Simulation summary

r2SCAN+rVV10 run on GaMe3 adsorbed on α-cristobalite SiO2(101) with 4.9 single silanols per nm², not dissociated, surface concentration 0.61E14 cm-2 finished: net Bader charge on the adsorbate = 0.00 e, vacuum level shift on adsorption = 0.01 eV
scalar-relativistic MP2 run on free pair of neutral germanium and ruthenium atoms, lowest state found, referenced to the free atoms (remark: not checked against measurements) finished: interaction energy (0.9 Å apart) = 239.9 eV, interaction energy (1 Å apart) = 151.3 eV, interaction energy (1.1 Å apart) = 94.97 eV, interaction energy (1.2 Å apart) = 57.67 eV, interaction energy (1.3 Å apart) = 34.39 eV, interaction energy (1.4 Å apart) = 19.52 eV
r2SCAN-D4//ωB97X-D3(BJ) run on fragmentation of a free SnBr molecule into Sn⁺ + Br⁻ by inelastic electron scattering (remark: not checked against measurements) finished: thermochemical threshold energy at 0 K = 7.40 eV
rev-vdW-DF2 run on cyclo[CH(SiH₃)CHCHCHCH] adsorbed on the Ni-terminated (100) surface of δ-Ni₂Si (lattice axes b < a < c) finished: shortest bond from adsorbate Si to surface Ni = 2.24 Å, shortest bond from adsorbate H to surface Ni = 1.56 Å, shortest bond from adsorbate C to surface Ni = 2.07 Å, longest Si-H bond length within the adsorbate = 1.78 Å, Si-C bond length within the adsorbate = 1.91 Å, longest C-C bond length within the adsorbate = 1.52 Å
RPBE//r2SCAN+rVV10 run on otherwise clean Si(001)-2×1, reaction Br* + H* → HBr(g) (recombinative desorption) at facing atoms of two dimer rows (Ge-Br and Ge-H), 2.36 nm² cell (remark: not checked against measurements; a bare dimer is flat rather than buckled in some state; a state with two lone dangling bonds may have a lower, spin-polarized form) finished: reaction energy (to the separated products) = 1.11 eV
r2SCAN+rVV10 run on hydrogenated amorphous silicon nitride (a-SiN:H, 20 at.% H, Si₄₄N₆₂H₂₆ supercell), reaction Si-H + H2S → Si-SH + H2 of one molecule with one Si-H bond, cleavage of one typical 1.47 Å bond between the attacked Si (bonded to 1 H, 3 N) and H (bonded to 1 Si) (remark: the glass is a bond-switching model; other bonds change too; leaves out any barrier to the bond's final parting) finished: zero-point correction to the transition-state energy (relative to the free gas and the empty glass) = 0.03 eV
ωB97X-D3(BJ) run on addition WOF₄(g) + BH₃(g) → WH(BH₂O)F₄(g) finished: transition-state entropy at 298 K and 1 bar (relative to the separated reactants, singlet path, step 1 of 2) = -130.2 J/(mol K), zero-point contribution to the transition-state enthalpy (relative to the separated reactants, singlet path, step 1 of 2) = 11.1 kJ/mol
ωB97M-V//ωB97X-D3(BJ) run on the gas-phase dissociation InH2(NHMe)⁻ → InH2⁻ + NHMe (remark: not checked against measurements) finished: dissociation energy at 0 K = 1.92 eV
r²SCAN run on Mo (space group Im3̄m), Mo-site Ti at the energy barrier top for 1/2[11̄1] shear on (110) finished: Bader charge of Ti (on the site nearest the fault plane) = 1.17 e, distance from Ti to its nearest atom (on the site nearest the fault plane) = 2.74 Å, Bader charge of Ti (far from the fault) = 1.20 e, distance from Ti to its nearest atom (far from the fault) = 2.742 Å, relaxation volume (far from the fault) = -0.2 Å³
RPBE//rev-vdW-DF2 run on reaction (Cp)* → CHCHCHCHCH* on Si-terminated NbSi2(10-12) finished: activation barrier from the adsorbed reactant = 1.54 eV
rev-vdW-DF2 run on bare (111)-oriented copper surface, ordered monolayer of the alcohol C12H26O (R-OH → RO* + ½ H2, R = dodecyl), 1-molecule cell, 4.55 molecules/nm² (remark: this kind of calculation missed its lab check; such changes were mostly too negative) finished: change in work function on coating = -1.64 eV
r2SCAN+rVV10 run on a free-standing (-111) film of 5 cation layers cut from monoclinic (P21/c) ZrO2, with 4 × (O added as a peroxide) on each face per 44 Å² cell (remark: not checked against measurements) finished: surface stress along the cell's 6.76 Å edge (positive if tensile) = -1.29 N/m, surface stress perpendicular to the cell's 6.76 Å edge (positive if tensile) = -2.22 N/m, magnitude of the shear surface stress along the cell's 6.76 Å edge = 0.13 N/m
r2SCAN with HSE06 band edges run on hexagonal La2O3 (space group P-3m1), Na on La's site (remark: r2SCAN misplaces the host's 4f levels; the host's gap may be too narrow; the carriers probably lie mostly on the host's atoms) finished: transition level above valence band (0/-2) = 1.25 eV, transition level below conduction band (0/-2) = 4.03 eV
LAK on r2SCAN geometries run on ZnO (space group P63mc) doped with 1.2×10²¹ cm⁻³ Nb (2.78% of the Zn sublattice), periodic array of neutral dopants, at the undoped r2SCAN lattice, site symmetry m, no spin-orbit coupling (remark: not checked against measurements) finished: calculated band gap of the undoped host = 1.465 eV
r2SCAN + a Boltzmann size-effect model run on FeB-type TiSi (space group Pnma), (011) top surface, current in that plane and perpendicular to [01-1], single crystal with fully diffuse surfaces (remark: not checked against measurements; its bulk resistivity comes from a calculation that missed its lab check) finished: square-wire resistivity at 295 K (5 nm wide) = 85.0 μΩ cm, square-wire resistivity at 295 K (10 nm wide) = 52.8 μΩ cm, square-wire resistivity at 295 K (20 nm wide) = 36.4 μΩ cm
DD-RSH-CAM run on rutile TiO2 (space group P42/mnm), Sn on Ti's site (remark: not converged with the cell's size) finished: zero phonon line (electron capture at charge +1) = 3.38 eV, relaxation energy (electron capture at charge +1) = 1.35 eV, mean phonon energy (electron capture at charge +1) = 57 meV, lower bound on the Huang Rhys factor (electron capture at charge +1) = 23.6, classical barrier to nonradiative capture (electron capture at charge +1) = 0.76 eV, emission peak if radiative (electron capture at charge +1) = 2.03 eV
HSE06 run on V_O + 2 H near the a-Al₂O₃/a-InGaZn₄O₇ interface, 0.2 Å from interface 1 on the amorphous Al₂O₃ side (remark: one site in one model; a nearby site is lower; a lower state of another sort isn't counted; not checked against measurements) finished: binding energy (positive if bound) relative to 2 free H atoms (charge +1 before and after) = 3.13 eV
ωB97M-V//ωB97X-D3(BJ) run on SeH⁺ formation via neutral loss of SH from SeH(SH)⁺ in the gas phase (remark: not checked against measurements) finished: dissociation energy at 0 K = 3.33 eV
rev-vdW-DF2 run on the reaction TaCl5* → TaCl4* + Cl* on Si-terminated TaSi2(10-12) finished: Ta-Cl distance in the transition state (breaking bond) = 3.15 Å, magnitude of the transition state's imaginary frequency (rigid slab) = 139 cm-1, net Bader charge on the adsorbate in the transition state = -1.46 e, zero-point correction to the forward barrier = -0.02 eV
LDA run on MgO in the rock-salt structure with Be occupying 2 of the 16 Mg sites in the cell, one quasi-random cell, (001) film at 0% biaxial strain, space group Cm, pseudocubic axes a ≤ b (remark: not checked against measurements) finished: lattice constant a = 4.135 Å, lattice constant b = 4.144 Å, lattice constant c = 4.135 Å, volume per formula unit = 17.71 Å³, largest deviation of a cell angle from 90° = 0.5 degrees
PBEsol + a wind-force scattering model run on Ag (space group Fm3̄m), migration of a substitutional Sb impurity atom into a neighboring V_Ag, d = 2.9 Å, Δ(x, y, z) = (0, 0.5, 0.5) in fractional coordinates (remark: the same calculation in r2SCAN missed its lab check) finished: electron-wind coefficient K, the wind's effective charge times the resistivity (negative if pushed along the electron flow) (current along the jump) = -532 μΩ cm
PBE0-D3(BJ)//ωB97X-D3(BJ) run on gas-phase dissociation TeMe(SH) → Te(SH) + CH3 (remark: not checked against measurements) finished: bond dissociation energy at 0 K = 2.15 eV
r²SCAN run on GaN:Ge (P6_3mc, N_Ge = 6.1×10²⁰ cm⁻³, substitutional on 1.39% of the N sublattice), neutral impurities periodically arranged on sites of 3m symmetry, cell dimensions from r2SCAN for the undoped crystal (remark: not checked against measurements) finished: mean nearest-neighbor distance of Ge = 2.251 Å, shortest nearest-neighbor distance of Ge = 2.231 Å, longest nearest-neighbor distance of Ge = 2.258 Å, displacement of Ge from the lattice site = 0.05 Å, magnetic moment per dopant = 1 μB, mean nearest-neighbor distance of the replaced atom in the undoped host = 1.948 Å
r2SCAN + harmonic transition-state theory run on WC (space group P6̄m2), Hᵢ diffusion, direction of maximum diffusivity [001], in H₂ at 1 bar, extrapolated from infinite dilution, quantum tunneling and compound phases not considered (remark: not checked against measurements) finished: log10 of the permeability in atoms/(m s) (100 °C) = 1.9, log10 of the permeability in atoms/(m s) (400 °C) = 9.9, log10 of the permeability in atoms/(m s) (800 °C) = 13.7
r²SCAN run on In₂O₃ (amorphous), O atom (bonded to 4 In; 2.53 Å from the defect) at an O vacancy (charge 0; the missing O was bonded to 4 In; nearest metals In at 2.0 Å, In at 2.0 Å, In at 2.4 Å, In at 2.7 Å and In at 4.0 Å) (remark: not checked against measurements; a learned potential made the glass; it may ionize in a larger cell; with the core hole its sign may differ) finished: initial-state O 1s binding-energy shift (relative to its element's mean in the defect-free film) = 0.42 eV, initial-state O 1s binding-energy shift (relative to the same atom without the defect) = 0.24 eV
HSE06 on r2SCAN geometries run on amorphous InGaZnO4 of low density (5.53 g/cm³), In atom (bonded to 6 O at 2.09 to 2.52 Å), defect-free, quenched sample 6 (remark: such values missed their lab check, which had only other elements; a learned potential made the glass) finished: quadrupole coupling C_Q of ¹¹⁵In = 236 MHz
r2SCAN+rVV10 run on amorphous Si₂N₂O surface model with NH₂, OH and NH groups at respective areal densities of 1.7, 3.4 and 3.4 nm⁻², reaction O-H* + SnCl4 → O-SnCl3* + HCl, simulation cell cross-section 1.18 nm² (remark: its edge-sharing tetrahedra may be unusually reactive; one patch of a glass that a learned potential made; the slab has a lower form) finished: length of the new Sn-O bond in the product = 1.96 Å
B3LYP-D4/C-PCM with no outer waters run on Ga(CHN₄)(H₂O)₅²⁺ (aq), octahedral, singlet, ligand bound by 1 ring N; ligand, in any protonation state: tetrazolate finished: bond length from Ga to the ligand's ring N = 1.983 Å, shortest bond length from Ga to water = 2.006 Å, longest bond length from Ga to water = 2.025 Å
ωB97M-V//ωB97X-D3(BJ) run on the gas-phase dissociative electron attachment e⁻ + AlMe2(OMe) → AlMe(OMe) + CH3⁻ (remark: not checked against measurements) finished: thermochemical threshold energy at 0 K = 3.57 eV
LAK on r2SCAN geometries run on amorphous In-Zn-O with In:Zn = 2:1, In atom (neighbours O at 2.12, 2.14, 2.16 and 2.20 Å; nearest metal Zn at 2.88 Å; 2.07 Å from the defect) with the most spin in its sphere at an O vacancy (charge +1; the missing O was bonded to 1 In and 2 Zn; nearest metals Zn at 1.8 Å, In at 2.1 Å, Zn at 2.5 Å, In at 3.5 Å and In at 3.5 Å) (remark: a learned potential made the glass; this form is never the stable one in HSE06) finished: net s spin on the atom (in its PAW sphere) = 0.080 electrons, net p spin on the atom (in its PAW sphere) = 0.093 electrons, net d spin on the atom (in its PAW sphere) = 0.007 electrons
transition-state theory on optB88-vdW//r2SCAN+rVV10 run on OH-covered wurtzite CoO(0001) (5.7 bridging OH/nm²) as a model for the native oxide on Co, reaction MoCl5 → MoCl4* + Cl* at a full inhibitor layer of aniline (bound by aniline + OH* → C6H6N* + H2O; 3.6 per nm²), less one molecule per cell,, 1.40 nm² supercell, gas pressure 10 Pa (remark: not checked against measurements; a higher saddle may lie on the way; a product has no bond to the surface, and might desorb; from a constrained structure, not a true saddle; its electronic state is in doubt; this method nearly closes the oxide's gap; with estimated vibrations) finished: log10 of the net rate per site in s⁻¹, ignoring competing reactions (250 °C) = 4.1, log10 of the net rate per site in s⁻¹, ignoring competing reactions (400 °C) = 4.1, log10 of the net rate per site in s⁻¹, ignoring competing reactions (550 °C) = 4.0
r2SCAN+rVV10 run on single Ta atom adsorbed on a free-standing 1H-MoS₂ monolayer containing one substitutional Nb at one Mo site (remark: not checked against measurements; a trap on the path costs more to leave; assumes that the spin changes freely) finished: barrier to pass through the sheet from where it lands = 1.67 eV